Simulation summary

1. In₂MgTe₂Se₂ (#5): r2SCAN + SOC valence split off energy 0.61 eV, valence spin splitting 0.00 meV, valence spin splitting coefficient α 0.15 eV Å, conduction spin splitting 0.00 meV, conduction spin splitting coefficient α 0.14 eV Å
2. difluorophosphoric anhydride (#54): r2SCAN+rVV10 mean Bader charge (P) 3.91 e, mean Bader charge (O) -1.52 e, mean Bader charge (F) -0.81 e